DFT results

Task: estimate the TASK result for K2NiF4-type dibarium stannate.
Answer: theoretical E_g,dir^TASK − E_g,fund^TASK 0.36 eV

Q: What does DFT (r2SCAN) give for MnCo5Al4 (P4/mmm, #123) (remark: the magnetic order is undecided)?
A: The net magnetic moment μ is 0.48 Bohr magnetons per atom.